Al3GaGe4Se4 (space group C2/m) / r2SCAN+D3(BJ) / harmonic mean of the directional hole effective masses: 0.194 m_0 / energy relative to the Pm ordering: -0.772 meV/atom
ordered Sn0.5Si1.5O3 (space group R3) / SCAN / harmonic mean of the directional hole effective masses: 0.486 m_0
ordered Hf0.5Zr0.5O2 (space group Cmmm) / DFT-PBEsol / harmonic mean of the directional hole effective masses: 1.943 m_0
C10F8 (space group P21/c), +2.4% uniaxial strain along [010], other dimensions held / rVV10 (remark: doubtful) / harmonic mean of the directional hole effective masses: 8.331 m_0
Ca2CrVO6 (space group C2/m), on the lattice of Ca2CrTaO6 / DFT-r2SCAN (remark: doubtful) / harmonic mean of the directional hole effective masses: 2.922 m_0
SeOH2 (space group Pca21), at 4.5 GPa / rev-vdW-DF2 (remark: doubtful) / harmonic mean of the directional hole effective masses: 1.337 m_0
C3H5NS2 (space group P-1), pressurized to 4.5 GPa / rVV10 / harmonic mean of the directional hole effective masses: 0.985 m_0
RbKCdO2 (space group I4mm), (001) biaxial strain, ε = +3% / DFT (LDA) / harmonic mean of the directional hole effective masses: 2.313 m_0